Computed values

crystal	symmetry	case	functional	remark	lowest-lying phonon scattering resonance frequency, phase-shift derived, sharp or broad [THz]
bixbyite diindium trioxide	Ia3̄	C(O), net charge +4, off-centre C in the optimised geometry, akin to an interstitial with an adjacent vacancy	r2SCAN + T-matrix	not checked against measurements; the defect's scattering is probably a little low; a charged defect's resonance can depend on the cell's size; the change in the bonds probably reaches beyond the atoms calculated; rough, as an atom is too loosely held to be harmonic	2.2